Simulation summary

C on Si's site near the interface of nitrided SiO2 on the polar faces of 4H-SiC, 0.7 Å into the 4H-SiC from interface 1, the Si face, (0001), of 4H-SiC against nitrided SiO2, at a site bonded to 3 C + 1 N by HSE06 (remark: one site in one model; one charge is only metastable; this method missed its lab check) -> vertical +2 → +1 trap level referenced to the VBM of 4H-SiC 0.00 eV, relaxation energy after the vertical transition from charge +2 to +1 0.45 eV, mass-weighted atomic displacement on charge capture or emission, ΔQ (+2/+1) 1.0 amu^½ Å
near-interface carbon interstitial in Al<sub>2</sub>O<sub>3</sub>/4H-SiC(0001), 0.5 Å into the amorphous Al<sub>2</sub>O<sub>3</sub> from interface 2, the C face, (000-1), of 4H-SiC against Al<sub>2</sub>O<sub>3</sub>, bonded to 1 C + 3 Si at charge +2, bonded to 2 Al + 1 C + 1 Si at charge -4 by HSE06 (remark: one site in one model; a metastable level; includes a wider rearrangement of the stack; involves a charge that breaks a bond of the interface's own; not converged with the cell's size; this method missed its lab check; includes rebonding) -> vertical 0 → -1 trap level referenced to the VBM of 4H-SiC 3.52 eV, relaxation energy after the vertical transition from charge 0 to -1 1.47 eV, mass-weighted atomic displacement on charge capture or emission, ΔQ (0/-1) 10.5 amu^½ Å